According to r²SCAN+rVV10, orthorhombic LiAgCdAl2S5 (C222, orthorhombic) has a formation energy of -1.1 eV/atom.

At the DFT (r2SCAN) level, tetragonal Nb4CoGa (P4/mcc, tetragonal) shows an average volume per atom of 16 Å^3/atom.